Relaxed structures from a DFT study of Ni2Al3 (P-3m1); D513 structure, in shear on (10-11) along [-12-10]

They can include metastable forms, forms that only their symmetry keeps from distorting, and reference structures, such as a clean host or a free molecule. Many lattices were held, and may come from another functional.

The crystal (Ni2Al3), relaxed in r2SCAN with its shear strain held at 1.4% and its other strains free:
{"group": "P-1", "cell": {"a": 3.982, "b": 4.002, "c": 4.861, "alpha": 89.57, "beta": 89.79, "gamma": 60.51}, "sites": [["Al", "1a", 0, 0, 0], ["Al", "2i", 0.3333, 0.3318, 0.3517], ["Ni", "2i", 0.3333, 0.3342, 0.8539]]}

The crystal (Ni2Al3), relaxed in r2SCAN with its shear strain held at 3.5% and its other strains free:
{"group": "P-1", "cell": {"a": 3.953, "b": 4.004, "c": 4.86, "alpha": 88.93, "beta": 89.49, "gamma": 61.28}, "sites": [["Al", "1a", 0, 0, 0], ["Al", "2i", 0.3329, 0.3295, 0.3518], ["Ni", "2i", 0.3334, 0.3355, 0.8539]]}

The crystal (Ni2Al3), relaxed in r2SCAN with its shear strain held at 7% and its other strains free:
{"group": "P-1", "cell": {"a": 3.908, "b": 4.012, "c": 4.861, "alpha": 87.83, "beta": 89.06, "gamma": 62.55}, "sites": [["Al", "1a", 0, 0, 0], ["Al", "2i", 0.3317, 0.3261, 0.3523], ["Ni", "2i", 0.3335, 0.3377, 0.8541]]}

The crystal (Ni2Al3), relaxed in r2SCAN with its shear strain held at 10.5% and its other strains free:
{"group": "P-1", "cell": {"a": 3.864, "b": 4.025, "c": 4.863, "alpha": 86.75, "beta": 88.71, "gamma": 63.8}, "sites": [["Al", "1a", 0, 0, 0], ["Al", "2i", 0.3299, 0.3233, 0.3532], ["Ni", "2i", 0.3339, 0.3395, 0.8545]]}

The crystal (Ni2Al3), relaxed in r2SCAN with its shear strain held at 14% and its other strains free:
{"group": "P-1", "cell": {"a": 3.822, "b": 4.044, "c": 4.866, "alpha": 85.69, "beta": 88.47, "gamma": 65.05}, "sites": [["Al", "1a", 0, 0, 0], ["Al", "2i", 0.3276, 0.3208, 0.3543], ["Ni", "2i", 0.334, 0.3417, 0.855]]}

The crystal (Ni2Al3), relaxed in r2SCAN with its shear strain held at 17.5% and its other strains free:
{"group": "P-1", "cell": {"a": 3.785, "b": 4.068, "c": 4.87, "alpha": 84.6, "beta": 88.3, "gamma": 66.29}, "sites": [["Al", "1a", 0, 0, 0], ["Al", "2i", 0.3244, 0.3192, 0.356], ["Ni", "2i", 0.3338, 0.3444, 0.8557]]}

The crystal (Ni2Al3), relaxed in r2SCAN with its shear strain held at 21% and its other strains free:
{"group": "P-1", "cell": {"a": 3.754, "b": 4.098, "c": 4.871, "alpha": 83.48, "beta": 88.25, "gamma": 67.51}, "sites": [["Al", "1a", 0, 0, 0], ["Al", "2i", 0.3204, 0.3187, 0.3582], ["Ni", "2i", 0.333, 0.3477, 0.8569]]}

The crystal (Ni2Al3), relaxed in r2SCAN with its shear strain held at 24.5% and its other strains free:
{"group": "P-1", "cell": {"a": 3.733, "b": 4.134, "c": 4.868, "alpha": 82.2, "beta": 88.31, "gamma": 68.63}, "sites": [["Al", "1a", 0, 0, 0], ["Al", "2i", 0.3155, 0.3201, 0.3613], ["Ni", "2i", 0.3317, 0.3517, 0.8591]]}

The crystal (Ni2Al3), relaxed in r2SCAN with its shear strain held at 31.5% and its other strains free:
{"group": "P-1", "cell": {"a": 3.76, "b": 4.227, "c": 4.851, "alpha": 78.39, "beta": 88.99, "gamma": 70.27}, "sites": [["Al", "1a", 0, 0, 0], ["Al", "2i", 0.303, 0.3347, 0.3728], ["Ni", "2i", 0.3222, 0.3656, 0.8692]]}

The crystal (Ni2Al3), relaxed in r2SCAN with its shear strain held at 29.75% and its other strains free:
{"group": "P-1", "cell": {"a": 3.731, "b": 4.198, "c": 4.864, "alpha": 79.77, "beta": 88.78, "gamma": 70.07}, "sites": [["Al", "1a", 0, 0, 0], ["Al", "2i", 0.3066, 0.328, 0.3685], ["Ni", "2i", 0.3262, 0.3606, 0.8651]]}

The crystal (Ni2Al3), relaxed in r2SCAN with its shear strain held at 28% and its other strains free:
{"group": "P-1", "cell": {"a": 3.731, "b": 4.176, "c": 4.865, "alpha": 80.59, "beta": 88.58, "gamma": 69.6}, "sites": [["Al", "1a", 0, 0, 0], ["Al", "2i", 0.3098, 0.3251, 0.3661], ["Ni", "2i", 0.3278, 0.3578, 0.8632]]}

The crystal (Ni2Al3), relaxed in PBEsol with its shear strain held at 1.4% and its other strains free:
{"group": "P-1", "cell": {"a": 3.984, "b": 4.005, "c": 4.865, "alpha": 89.58, "beta": 89.79, "gamma": 60.51}, "sites": [["Al", "1a", 0, 0, 0], ["Al", "2i", 0.3332, 0.3316, 0.3523], ["Ni", "2i", 0.3333, 0.3343, 0.8543]]}

The crystal (Ni2Al3), relaxed in PBEsol with its shear strain held at 3.5% and its other strains free:
{"group": "P-1", "cell": {"a": 3.955, "b": 4.006, "c": 4.865, "alpha": 88.92, "beta": 89.49, "gamma": 61.28}, "sites": [["Al", "1a", 0, 0, 0], ["Al", "2i", 0.3329, 0.3292, 0.3524], ["Ni", "2i", 0.3334, 0.3358, 0.8543]]}

The crystal (Ni2Al3), relaxed in PBEsol with its shear strain held at 7% and its other strains free:
{"group": "P-1", "cell": {"a": 3.909, "b": 4.015, "c": 4.865, "alpha": 87.85, "beta": 89.06, "gamma": 62.55}, "sites": [["Al", "1a", 0, 0, 0], ["Al", "2i", 0.3317, 0.3256, 0.3529], ["Ni", "2i", 0.3335, 0.3381, 0.8546]]}

The crystal (Ni2Al3), relaxed in PBEsol with its shear strain held at 10.5% and its other strains free:
{"group": "P-1", "cell": {"a": 3.865, "b": 4.028, "c": 4.866, "alpha": 86.79, "beta": 88.72, "gamma": 63.82}, "sites": [["Al", "1a", 0, 0, 0], ["Al", "2i", 0.3297, 0.3224, 0.3538], ["Ni", "2i", 0.3337, 0.3405, 0.8549]]}

The crystal (Ni2Al3), relaxed in PBEsol with its shear strain held at 14% and its other strains free:
{"group": "P-1", "cell": {"a": 3.823, "b": 4.049, "c": 4.868, "alpha": 85.73, "beta": 88.48, "gamma": 65.06}, "sites": [["Al", "1a", 0, 0, 0], ["Al", "2i", 0.3274, 0.3194, 0.355], ["Ni", "2i", 0.3339, 0.3431, 0.8555]]}

The crystal (Ni2Al3), relaxed in PBEsol with its shear strain held at 17.5% and its other strains free:
{"group": "P-1", "cell": {"a": 3.784, "b": 4.074, "c": 4.871, "alpha": 84.66, "beta": 88.28, "gamma": 66.28}, "sites": [["Al", "1a", 0, 0, 0], ["Al", "2i", 0.324, 0.3176, 0.3568], ["Ni", "2i", 0.3334, 0.3462, 0.8563]]}

The crystal (Ni2Al3), relaxed in PBEsol with its shear strain held at 21% and its other strains free:
{"group": "P-1", "cell": {"a": 3.751, "b": 4.106, "c": 4.872, "alpha": 83.53, "beta": 88.21, "gamma": 67.46}, "sites": [["Al", "1a", 0, 0, 0], ["Al", "2i", 0.3201, 0.3167, 0.3593], ["Ni", "2i", 0.3324, 0.35, 0.8577]]}

The crystal (Ni2Al3), relaxed in PBEsol with its shear strain held at 24.5% and its other strains free:
{"group": "P-1", "cell": {"a": 3.729, "b": 4.145, "c": 4.869, "alpha": 82.23, "beta": 88.24, "gamma": 68.56}, "sites": [["Al", "1a", 0, 0, 0], ["Al", "2i", 0.3154, 0.3177, 0.3626], ["Ni", "2i", 0.3305, 0.3547, 0.86]]}

The crystal (Ni2Al3), relaxed in PBEsol with its shear strain held at 28% and its other strains free:
{"group": "P-1", "cell": {"a": 3.719, "b": 4.19, "c": 4.864, "alpha": 80.74, "beta": 88.43, "gamma": 69.54}, "sites": [["Al", "1a", 0, 0, 0], ["Al", "2i", 0.31, 0.3209, 0.3672], ["Ni", "2i", 0.3274, 0.3603, 0.8634]]}

The crystal (Ni2Al3), relaxed in PBEsol with its shear strain held at 31.5% and its other strains free:
{"group": "P-1", "cell": {"a": 3.734, "b": 4.244, "c": 4.854, "alpha": 78.71, "beta": 88.77, "gamma": 70.23}, "sites": [["Al", "1a", 0, 0, 0], ["Al", "2i", 0.3048, 0.328, 0.3739], ["Ni", "2i", 0.3214, 0.3682, 0.8686]]}

The crystal (Ni2Al3), relaxed in PBEsol with its shear strain held at 29.75% and its other strains free:
{"group": "P-1", "cell": {"a": 3.721, "b": 4.216, "c": 4.86, "alpha": 79.85, "beta": 88.59, "gamma": 69.94}, "sites": [["Al", "1a", 0, 0, 0], ["Al", "2i", 0.3074, 0.3238, 0.3702], ["Ni", "2i", 0.3248, 0.3639, 0.8657]]}

The crystal (Ni2Al3), relaxed in PBEsol with its shear strain held at 26.44% and its other strains free:
{"group": "P-1", "cell": {"a": 3.722, "b": 4.169, "c": 4.867, "alpha": 81.43, "beta": 88.35, "gamma": 69.11}, "sites": [["Al", "1a", 0, 0, 0], ["Al", "2i", 0.3125, 0.3194, 0.3651], ["Ni", "2i", 0.3287, 0.3579, 0.8618]]}

The crystal (Ni2Al3), relaxed in RPBE with its shear strain held at 1.4% and its other strains free:
{"group": "P-1", "cell": {"a": 4.051, "b": 4.072, "c": 4.942, "alpha": 89.57, "beta": 89.79, "gamma": 60.51}, "sites": [["Al", "1a", 0, 0, 0], ["Al", "2i", 0.3333, 0.3317, 0.3527], ["Ni", "2i", 0.3333, 0.3342, 0.8531]]}

The crystal (Ni2Al3), relaxed in RPBE with its shear strain held at 3.5% and its other strains free:
{"group": "P-1", "cell": {"a": 4.022, "b": 4.075, "c": 4.943, "alpha": 88.93, "beta": 89.5, "gamma": 61.28}, "sites": [["Al", "1a", 0, 0, 0], ["Al", "2i", 0.3329, 0.3293, 0.3528], ["Ni", "2i", 0.3334, 0.3355, 0.8532]]}

The crystal (Ni2Al3), relaxed in RPBE with its shear strain held at 7% and its other strains free:
{"group": "P-1", "cell": {"a": 3.975, "b": 4.082, "c": 4.943, "alpha": 87.86, "beta": 89.06, "gamma": 62.56}, "sites": [["Al", "1a", 0, 0, 0], ["Al", "2i", 0.3317, 0.3255, 0.3533], ["Ni", "2i", 0.3337, 0.3379, 0.8535]]}

The crystal (Ni2Al3), relaxed in RPBE with its shear strain held at 10.5% and its other strains free:
{"group": "P-1", "cell": {"a": 3.931, "b": 4.097, "c": 4.944, "alpha": 86.8, "beta": 88.73, "gamma": 63.82}, "sites": [["Al", "1a", 0, 0, 0], ["Al", "2i", 0.3298, 0.3223, 0.3541], ["Ni", "2i", 0.3338, 0.3401, 0.8538]]}

The crystal (Ni2Al3), relaxed in RPBE with its shear strain held at 14% and its other strains free:
{"group": "P-1", "cell": {"a": 3.89, "b": 4.117, "c": 4.948, "alpha": 85.73, "beta": 88.49, "gamma": 65.07}, "sites": [["Al", "1a", 0, 0, 0], ["Al", "2i", 0.3273, 0.3197, 0.3554], ["Ni", "2i", 0.3338, 0.3428, 0.8544]]}

The crystal (Ni2Al3), relaxed in RPBE with its shear strain held at 17.5% and its other strains free:
{"group": "P-1", "cell": {"a": 3.852, "b": 4.143, "c": 4.95, "alpha": 84.65, "beta": 88.32, "gamma": 66.3}, "sites": [["Al", "1a", 0, 0, 0], ["Al", "2i", 0.324, 0.3177, 0.3571], ["Ni", "2i", 0.3337, 0.3456, 0.8553]]}

The crystal (Ni2Al3), relaxed in RPBE with its shear strain held at 21% and its other strains free:
{"group": "P-1", "cell": {"a": 3.82, "b": 4.175, "c": 4.951, "alpha": 83.5, "beta": 88.26, "gamma": 67.48}, "sites": [["Al", "1a", 0, 0, 0], ["Al", "2i", 0.32, 0.3169, 0.3596], ["Ni", "2i", 0.3329, 0.3492, 0.8568]]}

The crystal (Ni2Al3), relaxed in RPBE with its shear strain held at 24.5% and its other strains free:
{"group": "P-1", "cell": {"a": 3.8, "b": 4.213, "c": 4.949, "alpha": 82.18, "beta": 88.32, "gamma": 68.58}, "sites": [["Al", "1a", 0, 0, 0], ["Al", "2i", 0.3151, 0.3183, 0.363], ["Ni", "2i", 0.331, 0.3536, 0.8592]]}

The crystal (Ni2Al3), relaxed in RPBE with its shear strain held at 28% and its other strains free:
{"group": "P-1", "cell": {"a": 3.796, "b": 4.258, "c": 4.943, "alpha": 80.59, "beta": 88.53, "gamma": 69.53}, "sites": [["Al", "1a", 0, 0, 0], ["Al", "2i", 0.3094, 0.3227, 0.3677], ["Ni", "2i", 0.3273, 0.3597, 0.863]]}

The crystal (Ni2Al3), relaxed in RPBE with its shear strain held at 31.5% and its other strains free:
{"group": "P-1", "cell": {"a": 3.825, "b": 4.311, "c": 4.932, "alpha": 78.33, "beta": 88.94, "gamma": 70.15}, "sites": [["Al", "1a", 0, 0, 0], ["Al", "2i", 0.3036, 0.3319, 0.3752], ["Ni", "2i", 0.32, 0.369, 0.8692]]}

The crystal (Ni2Al3), relaxed in RPBE with its shear strain held at 26.18% and its other strains free:
{"group": "P-1", "cell": {"a": 3.798, "b": 4.234, "c": 4.947, "alpha": 81.43, "beta": 88.43, "gamma": 69.05}, "sites": [["Al", "1a", 0, 0, 0], ["Al", "2i", 0.3124, 0.3204, 0.3653], ["Ni", "2i", 0.3289, 0.3569, 0.8611]]}
